Formula	Symmetry	Method	Result
tetragonal Co1 Ge1 La1	I4$_{1}$md, tetragonal	DFT (r2SCAN)	E$_{f}$ -0.5 eV atom⁻¹
hexagonal Al1 C5 Fe2 Ti4	P6$_{3}$/mmc, hexagonal	DFT (r2SCAN)	net magnetic moment μ 0.0 Bohr magnetons per atom